{"formula": "trigonal Cu11As", "sg": "No. 164", "case": "(10-11) face", "xc": "DFT-r2SCAN", "surface energy γ [J/m²]": 1.40}